| Crystal | Case | Functional | Remark | Result |
|---|---|---|---|---|
| gas-phase reaction Bi(NHMe)3 → Bi(NHMe)2 + NHMe | - | ωB97M-V//PBE0-D3(BJ) | not checked against measurements | BDE at 298 K 211.8 kJ mol⁻¹; G(products) − G(reactants) at 298 K and 1 bar 158 kJ mol⁻¹; G(products) − G(reactants) at 500 K and 1 bar 121 kJ mol⁻¹; G(products) − G(reactants) at 700 K and 1 bar 84 kJ mol⁻¹ |
| amorphous WO3 with 4.1 × 10¹⁴ OH/cm² (model of W native oxide) | reaction HfCp2Cl2 → Hf(C5H5)2Cl* + Cl* (HfCp2Cl2 = dichlorobis(cyclopentadienyl)hafnium), surface cell area 1.46 nm², p = 10 Pa | transition-state theory on r2SCAN+rVV10 | this method missed its lab check on sticking probabilities; a lower path may exist; one patch of a glass that a learned potential made; with estimated vibrations | log10(A / s⁻¹) for the reaction from the adsorbed state at 250 °C 11.7; log10 of the first-order rate constant for reaction of the adsorbed species, in s⁻¹, at 250 °C 9.0 |